Computed values

bare amorphous InGaZnO₄ substrate, surface Ga atom (bonded to 4 O, and to F of the adsorbate; 1.7 Å below the adsorbate-free surface's top heavy atom) beside intact adsorbed XeF2, 0.86 nm⁻² coverage by r2SCAN on r2SCAN+rVV10 geometries (remark: one small patch, and a learned potential made the glass; at best metastable, as a reacted form is lower) -> Ga Bader charge (ground state) 1.90 e, final-state Bader charge of Ga, including the core-hole charge 2.29 e
GaAs, As-site Sn, charge -1, atom: Ga with 3 As at 2.46 Å and 1 Sn at 2.53 Å, 2.5 Å from the defect by DFT (r2SCAN) -> net Bader charge on Ga in the ground state 0.47 e, Ga Bader charge variation ΔQ with respect to the perfect lattice -0.20 e
beta-Ga₂O₃, H–H complex (Hᵢ–Hᵢ), q = 0 by DFT (r2SCAN) -> Bader partial charge q on one gallium atom lying 2.9 Å from the defect center 1.91 e, Bader partial charge q on one gallium atom lying 3.2 Å from the defect center 1.99 e, Bader partial charge q on one oxygen atom lying 3.2 Å from the defect center -1.31 e, Bader partial charge q on one gallium atom lying 4.3 Å from the defect center 2.00 e, average Bader charge of 2 O atoms 4.4 Å from the defect center -1.30 e
GaN, As–vacancy complex (As(N)–V(N)), q = +1 by DFT (r2SCAN) -> Bader partial charge q on one gallium atom lying 3.7 Å from the defect center 1.42 e, Bader partial charge q on one nitrogen atom lying 4.1 Å from the defect center -1.59 e, average Bader charge of 2 N atoms 4.2 Å from the defect center -1.60 e, Bader partial charge q on one nitrogen atom lying 4.7 Å from the defect center -1.60 e